DFT results

When Au1 Pd1 Zn1 [No. 8] ((001) biaxial strain, ε = -2.25%) is calculated with HSEsol, the theoretical band gap is 0.0 eV.
We ran PBEsol on Al4NP3 [Amm2] (+0.75% biaxial strain in the (001) plane) and found that its theoretical band gap is 0.0 eV.